Na$_{2}$CdO$_{2}$ [C2/c] by DD-r2SCANH with spin-orbit coupling -> smallest vertical gap relative to the band gap E$_{g}$, both from DD-r2SCANH 0.02 eV
Li$_{4}$H$_{2}$B$_{4}$O$_{9}$ [C2] by DD-r2SCANH -> smallest vertical gap relative to the band gap E$_{g}$, both from DD-r2SCANH 0.09 eV